Computed values

When Cd substituting for Ti in MoSi2-type Ti2Pd (space group I4/mmm) (1 in 18) is calculated with r²SCAN, the mean density of states in a window of roughly ±0.4 eV centred on EF is 0.785 states/eV per atom.
We ran r²SCAN on the neutral V_N defect in tetragonal Al8NP7 (space group P-4m2, No. 115) (simulation box of 64 atoms) and found that its average nearest-neighbor outward relaxation at the defect site is 0.178 angstrom and its maximum atomic displacement in the host lattice is 0.192 angstrom.
When neutral interstitial vanadium in rhombohedral V2Te3 (space group R-3c, No. 167) (30-atom cell, Te-rich growth conditions) is calculated with r2SCAN+D3(BJ)-ATM, the energy of formation is 0.18 eV.
When tetragonal ordered Sn0.125Ge0.625Si0.25 (space group I-4, No. 82) is calculated with r2SCAN+rVV10, the theoretical max. energy gap near EF is 0.463 eV and the theoretical highest occupied to lowest unoccupied eigenvalue gap is 0.463 eV.
We ran optB86b-vdW on ScTiN (space group Pnma) (remark: doubtful: it includes the strain energy of another functional's geometry) and found that its formation energy is -1.37 eV/atom.
We ran GGA-PBEsol on the (100) surface of Ta3Ni4 (space group I4/mmm) (6.3 Å film) and found that its mean density of states in a window of roughly ±0.2 eV centred on EF is 1.030 states/eV per atom.
When the Pt_Ni defect in trigonal PdCo2NiGe2 (space group P3m1, No. 156) (on 1 of 6 sublattice sites) is calculated with HSE, the mean density of states in a window of roughly ±0.4 eV centred on EF is 0.228 states/eV per atom, the spin polarization around the Fermi energy is -10.63 % and the largest local magnetic moment (spin contribution) is 1.846 μB.
We ran GGA-PBEsol on a thin (100)-oriented layer of Au3Sn4 (thickness: approx. 8 Å, indexing: ordered cell, substitution: Bi for outermost Sn) and found that its mean density of states in a window of roughly ±0.2 eV centred on EF is 0.479 states/eV per atom.
We ran HSE on a neutral Sc-on-Mg antisite (next to 1 Mg, 3 Sc and 12 Zn) in Mg3ScZn8 (space group P3m1) (36-atom cell, from the pure elements) (remark: doubtful: it includes the strain energy of another functional's geometry) and found that its energy of formation is -0.84 eV.
We ran DD-RSH-CAM on trigonal ordered Sn0.25Si0.75O2 (space group P3, No. 143) and found that its theoretical band-gap energy is 8.87 eV.
When the Bi_Si defect in tetragonal Hf3Si2 (space group P4/mbm, No. 127) (on 1 of 12 sublattice sites) is calculated with r2SCAN+rVV10, the substitution energy is 2.44 eV.
When a (100)-oriented tetragonal Hf3In4 surface (space group P4/mbm, No. 127) (15.2 Å thick) is calculated with r²SCAN, the mean NN distance is 3.016 angstrom, the slab thickness d between the centres of the outermost atoms is 14.25 angstrom and the smallest interatomic separation is 2.905 angstrom.